Crystal	Space group	System	Functional	γ_surf [J/m²]
Sr2La2O5	Cmce	(010) surface	DFT-r2SCAN	0.9